DFT results

YScAl₂Ga₂N₆ in Pmm2 was studied in PET-OMAD-S (machine-learned potential) (remark: doubtful: the cell and its end members may not have kept one structure), where its mixing energy relative to YSc₃Ga₂N₆ and YAl₃Ga₂N₆ in the Pmm2 structure equals 1.382 meV per atom.